Formula & Case & Method & Wiberg index of the scissile Ge–Si bond to the leaving group & Partial charge on the central Ge from IAO population analysis [e] & q$_{IAO}$(leaving Si) [e] \\
\hline
the intermediate in the aqueous oxidation of the Ge-Si bond of GeH(SiH3)(OH)-SiH3 (a cluster model of SiGe) by peracetic acid with HF & 3 further explicit waters, etchant at 1 mol/L, its parts already together, multistep oxidation; at this point: with the bond whole & ωB97M-V/SMD//B3LYP-D4 & 0.87 & 0.37 & 0.60 \\